Calculated properties

Task: estimate the hybrid DFT (HSE06) result for a complex of a W atom occupying a Hf lattice site and a Hf vacancy in baddeleyite-type HfO₂ (charge -1, spin 1/2, about C1 symmetry, nucleus: Hf with 7 O at 2.04 to 2.24 Å, 2.22 Å from the atom with the most spin) (remark: this charge is never the stable one; the isotropic part lacks core polarization).
Answer: ¹⁷⁷Hf Fermi contact hyperfine interaction -17.5 MHz and axial part (A∥ − A_iso)/2 of the ¹⁷⁷Hf hyperfine tensor -0.63 MHz